HSE06 gives MgSi2O3(SO4)2 in C2 a net spin moment of 0.0 μB per atom.
r2SCAN+U+rVV10 gives caesium chromium tribromide in #140 a net spin moment of 0.8 μB per atom.
r2SCAN gives AgP4I in #2 a net spin moment of 0.0 μB per atom.
r2SCAN+D4 gives (AsBr3)2(As4O4Se2) in C2 a net spin moment of 0.0 μB per atom.
PBE gives RhPd2Pt6 in Immm a net spin moment of 0.0 μB per atom.
r2SCAN+rVV10 predicts that Cu2O(SeO4) in #12 has a net spin moment of 0.0 μB per atom.
r2SCAN predicts that Rb4SnO4 in #2 has a net spin moment of 0.0 μB per atom.
r2SCAN gives HfZrRe4 in P-3m1 a net spin moment of 0.0 μB per atom.
HSE06 predicts that AgZnAs in #216 has a net spin moment of 0.0 μB per atom.
HSEsol gives HfIBr2 in #6 a net spin moment of 0.0 μB per atom.
r2SCAN predicts that Co2Ni7H3 in P-31m has a net spin moment of 0.6 μB per atom.
r2SCAN+rVV10 gives LiTaOF4 in C2/c a net spin moment of 0.0 μB per atom.
r2SCAN predicts that PtCu2Zn5 in #139 has a net spin moment of 0.0 μB per atom.
r2SCAN+rVV10 gives GeH4 in C2/c a net spin moment of 0.0 μB per atom.
HSE06 predicts that LuZnBiO in #129 has a net spin moment of 0.0 μB per atom.
r2SCAN+rVV10 predicts that thallium(III) oxychloride in #129 has a net spin moment of 0.0 μB per atom.
PBE predicts that URhGa5 in #123 has a net spin moment of 0.0 μB per atom.
r2SCAN predicts that Na3Mn4Sb4 in #99 has a net spin moment of 0.0 μB per atom.
r2SCAN gives Ca2BiIrO6 in #148 a net spin moment of 0.0 μB per atom.
r2SCAN gives barium disulfate in #5 a net spin moment of 0.0 μB per atom.
r2SCAN+U gives Ni4Mn5F18 in #150 a net spin moment of 0.6 μB per atom.
PBE gives Pa2Au in R-3m a net spin moment of 0.0 μB per atom.
PBE gives ZrVSi in #129 a net spin moment of 0.0 μB per atom.
r2SCAN gives Li3Tc3Ir4Pd2 in #187 a net spin moment of 0.0 μB per atom.